According to r²SCAN+rVV10, monoclinic BaK$_{2}$Se$_{4}$Th in #10 has a minimum Th–Se interatomic distance of 2.88 Å, a minimum Ba–Se interatomic distance of 3.21 Å and a minimum K–Se interatomic distance of 3.25 Å.
According to r2SCAN meta-GGA, orthorhombic AlTeY$_{4}$ in #62 has a total spin mag. moment incl. SO coupling of 0.27 μB per formula unit.